Simulation summary

[CrO₃F]⁻ in aqueous solution, singlet, tetrahedral structure; B3LYP-D4/C-PCM with no outer waters; zero-point energy correction: 31.2 kJ mol⁻¹; coordination number of Cr: 4
[SbF₆]⁻ in aqueous solution, octahedrally coordinated, singlet spin state; B3LYP-D4/C-PCM with no outer waters; zero-point energy correction: 32.1 kJ mol⁻¹; harmonic ν_s(Sb–L): 586 1/cm; coordination number of Sb: 6
[Cu(C₃H₃N₂)₂]⁻ in aqueous solution, linear, singlet, ligand bound by 2 ring N; ligand, in any protonation state: imidazole; B3LYP-D4/C-PCM with no outer waters; zero-point energy correction: 316.2 kJ mol⁻¹; coordination number of Cu: 2
aqueous C4H3O5³⁻, singlet; ligand, in any protonation state: L-malate; B3LYP-D4/C-PCM with no outer waters; zero-point energy correction: 188.3 kJ mol⁻¹